GaAl₅PSb₃As₂ (Pm, monoclinic); vdW-DF-C09 (remark: doubtful: it includes the strain energy of another functional's geometry); E_mix (ref. GaAl₅PAs₅ and GaAl₅PSb₅, both Pm) 26.10 meV/atom